DFT results

According to DFT (LDA), Zr2AuZn (#123) has an E_f of -0.43 eV/atom.

At the rVV10 level, HfMoSe2Te2 (#164) shows an E_f of -0.63 eV/atom.

According to TM, ilmenite-type magnesium metagermanate has an E_f of -2.29 eV/atom. In experiments on MgGeO3 (phase not stated), the formation enthalpy is -1208.3 kJ/mol (298 K).

At the DFT-r2SCAN level, Pb2LaNbO6 (#87) shows an E_f of -2.45 eV/atom.

At the DFT-HSE06 level, Zr3TiAg4In4 (#215) shows an E_f of -0.04 eV/atom.

At the rVV10 level, KCaSb (#129) shows an E_f of -0.83 eV/atom.

According to DFT-r2SCAN, Ti6Nb2MoNi3 (#65) has an E_f of -0.19 eV/atom.

According to DFT-r2SCAN, Zr4RuAlN2 (#187) has an E_f of -1.13 eV/atom.

At the PBEsol+D3(BJ) level, InAl3P2Sb2 (#5) (remark: doubtful: it includes the strain energy of another functional's geometry) shows an E_f of -0.20 eV/atom.

According to OFR2, Cd3HgSe4 (#215) has an E_f of -0.55 eV/atom.

At the DFT-PBEsol level, MnPtBr6 (#148) shows an E_f of -0.55 eV/atom.

At the PET-OMAD-S (machine-learned potential) level, YAgAs (#194) shows an E_f of -0.73 eV/atom.

At the DFT (LDA) level, Al6As5N (#157) shows an E_f of -0.58 eV/atom.

According to DFT-r2SCAN, Zr2CuAl (Pmmm) has an E_f of -0.27 eV/atom.

According to N12, AuAgIn2 (Pm) has an E_f of -0.10 eV/atom.

At the r2SCAN+D3(BJ) level, CuIn2BiSe2 (#119) (remark: doubtful: it includes the strain energy of another functional's geometry) shows an E_f of -0.30 eV/atom.

At the DFT-HSE06 level, Ni3In2Sn (R32) shows an E_f of -0.14 eV/atom.

At the optB88-vdW level, CaSrSb (I4/mmm) shows an E_f of -0.95 eV/atom.

According to DFT-HSE06, Sc3Rh3Fe2CoCd3 (Imm2) (remark: doubtful: it relaxed to a cell whose proportions differ from the given one's by over 8%) has an E_f of -0.41 eV/atom.

At the RPA@r2SCAN level, Zr3Si3N8 (R-3m) shows an E_f of -1.00 eV/atom.

According to DFT-r2SCAN, Ta4VCN4 (P3m1) has an E_f of -1.11 eV/atom.

At the OFR2 level, HfZrGe2O8 (#65) (remark: doubtful: it includes the strain energy of another functional's geometry) shows an E_f of -2.57 eV/atom.

According to MACE-MPA-0 (machine-learned potential), VNb2W3 (#123) has an E_f of -0.04 eV/atom.

According to WC, MgCd2HgTe4 (#38) (remark: doubtful: it includes the strain energy of another functional's geometry) has an E_f of -0.43 eV/atom.